Computed values

- Pb8SeSTe6 (#2): DFT (PBEsol) energy of mixing ΔE_mix (reference states: Pb4STe3 and Pb4SeTe3, both in space group C2/m) 0.630 meV/atom